Task: estimate the optB88-vdW//PBE0-D3(BJ) result for the gas-phase reaction Zn(C2H5)Cl → ZnHCl + C2H4 (remark: not checked against measurements).
Answer: ΔH_rxn at 298 K 100.6 kJ mol⁻¹

Q: What does r2SCAN on r2SCAN+rVV10 geometries give for an N atom (in C3H10NSi; bonded to H and Si, and to Ta of the surface) of reacted SiMe3(NHSiMe3) (split into C3H10NSi (on Ta) and C3H9Si (on Ta)) on clean cubic TaN(100) in a distorted geometry (adsorbed at an areal density of 0.65/nm²) (remark: the thin slab distorts; the surface is metastable, as it has a lower form; other products may be lower)?
A: The Bader effective charge of nitrogen in the ground state is -1.72 e, the Bader atomic charge q(N) in the core-hole final state, hole charge counted is -1.45 e and the increase in the adsorbate's Bader electron population with the core hole (an overestimate of the charge transfer) is 0.51.

Task: estimate the ωB97M-V//ωB97X-D3(BJ) result for the gas-phase dissociation i-C3F7CN⁻ (much stretched) → (CF3)2CCN⁻ + F (parent molecule: heptafluoroisobutyronitrile) (remark: not checked against measurements).
Answer: fragmentation energy at 0 K 1.76 eV

Task: estimate the rev-vdW-DF2 result for an ordered monolayer of the alkyne C8H6 (Si-H* + R-C≡CH → Si-CH=CHR*, R = phenyl) on Si(111) with a full monolayer of atomic H in atop positions (Γ = 3.13 molecules nm⁻², 2/cell) (remark: not checked against measurements).
Answer: ΔE_rxn per molecule (vs uncoated surface + gas, negative if favourable) -2.36 eV and area-normalised energy of reaction between the uncoated substrate and the vapour (negative when exothermic) -7.4 eV/nm²

Task: estimate the r2SCAN-D4/SMD//B3LYP-D4 result for the aqueous Si(OH)3-OSiH3 + H3PO4 reaction (Si–O cleavage, SiO2 cluster model) (with 3 extra explicit water molecules and 1 M etchant, via an associative route) (remark: this method missed its lab check; in ωB97M-V/SMD it lies below a neighboring minimum, so is no barrier from that side).
Answer: TS2 free energy referenced to the free reactants (H-transfer step, T = 25 °C) 56.1 kJ mol⁻¹ and TS3 free energy vs. free reactants (Si-O bond rupture, 25 °C) 65.3 kJ mol⁻¹

Task: estimate the DFT-HSE06 result for an interstitial Ta atom in monoclinic HfO2 in P2_1/c (spin state with total moment 1 μB for defect charge 0 and 0 μB for defect charge -1) (remark: such barriers missed their lab check, and real ones can be far lower).
Answer: classical electron trapping barrier from configuration-coordinate potential energy curves, defect charge 0 before capture 0.00 eV and Marcus activation energy for electron capture by the defect in charge state 0 0.00 eV

Q: What does r2SCAN+rVV10 give for HfO2 in the tetragonal P42/nmc structure with Sr replacing 3.12% of the cations, charge-balanced by vacancies on 1.56% of the O sites (relaxed lattice parameters and positions (zero stress), one Hf31SrO63 SQS, no configurational averaging) (remark: not checked against measurements; the tetragonal cell is distorted, and is tetragonal only on average)?
A: The minimum pseudocubic lattice parameter is 5.082 Å, the pseudocubic lattice parameter bpc, with apc ≤ bpc ≤ cpc is 5.085 Å and the longest edge of the pseudocubic cell is 5.172 Å.

Q: What does r2SCAN+rVV10 give for HfO2 with the monoclinic P21/c structure and 75% cationic substitution by Zr (relaxed lattice parameters and positions (zero stress), one Zr24Hf8O64 SQS, no configurational averaging)?
A: The calculated density is 6.915 g cm⁻³ and the effective frequency of the polar lattice vibrations is 349 cm⁻¹.